Crystal; Space group; Functional; Electron band mass [m_e]
Zn₆GeO₈; Fm3̄m, no. 225; r²SCAN+D3(BJ)-ATM; 0.25